DFT results

| formula | symmetry | theory | remark | heat of formation [eV atom⁻¹] |
|---|---|---|---|---|
| MgLi5 | P-62m | SCAN | doubtful: it includes the strain energy of another functional's geometry | -0.02 |
| trigonal Cl6CsHgSb | P312 | DFT-PBEsol | - | -1.09 |
| rhombohedral CuGaSTe | R3m | DFT (LDA) | doubtful: it includes the strain energy of another functional's geometry | -0.26 |
| W2ZrS5Te | P3m1 | DFT (LDA) | - | -0.95 |
| orthorhombic CsNbO4Rb2 | Aem2 | vdW-DF2 | doubtful: it includes the strain energy of another functional's geometry | -2.48 |
| orthorhombic As3CsK | Fmmm | PET-MAD-S 1.6 (machine-learned potential) | - | -0.57 |
| monoclinic Al3AsB3N5 | Cm | DFT (LDA) | - | -0.77 |
| Ta2Nb2Cr6CoNi | P2/m | DFT (LDA) | doubtful: it includes the strain energy of another functional's geometry | -0.08 |